DFT results

[PBEsol] bicrystal of bcc Mo with interstitial C at the asymmetric Σ33 33.6° boundary (-2 -13 5)∥(-3 -3 2), stability rank 72 (of 76 sites, from the most stable down) by ML interatomic potential, 0.72 solute atoms per nm² of area (remark: not checked against measurements): E_seg relative to the most stable site in bulk Mo (negative if bound) = 0.04 eV